Calculated properties

At the AM05 level, Cd2Ag3 (space group Immm) (-4.5% uniaxial strain along [001]) shows a density of states within about 0.2 eV of the Fermi level of 0.277 states/eV per atom, an energy relative to the unstrained cell of 11.02 meV/atom and a uniaxial stress, positive in tension of -4.673 GPa.